Computed values

With GGA-PBEsol, we obtain for ZnCdMg6 in I4/mmm, #139 an average volume per atom of 20.8 Å³ per atom.
With MS0, we obtain for Ga3La2C in Imm2, #44 an average DOS within approximately ±0.2 eV of the Fermi level of 0.446 states/eV per atom.